formula  case  theory  remark  E_TS − E(gas-phase reactant) [eV]
the reaction Ir(CH2CHCH2)3* → Ir(CH2CHCH2)2(CH2CCH2)* + H* on Ir(211) precovered with 5.5 H per nm²  1.82 nm² cell  RPBE//rev-vdW-DF2  any barrier to entering the layer is left out  0.18